DFT results

TaS3 [P21/m] was studied in r2SCAN+rVV10 shifted to the HSE06 gap, where its calculated blueshift of the absorption onset from the bandgap equals 0.40 eV, its photon energy hν at the 10 per micron onset of direct absorption equals 1.78 eV, its absorption coefficient at 589 nm from direct transitions equals 17 per μm and its limiting efficiency of a 0.5-micrometre-thick solar cell based on the direct absorption spectrum equals 10.9 %.
monoclinic Tl3Ca2TaS6 (thallium calcium tantalum sulfide) [C2/m, no. 12] was studied in r2SCAN+rVV10 shifted to the HSE06 gap, where its calculated blueshift of the absorption onset from the bandgap equals 0.43 eV, its photon energy hν at the 10 per micron onset of direct absorption equals 2.21 eV, its absorption coefficient at 589 nm from direct transitions equals 7.0 per μm and its limiting efficiency of a 0.5-micrometre-thick solar cell based on the direct absorption spectrum equals 20.1 %.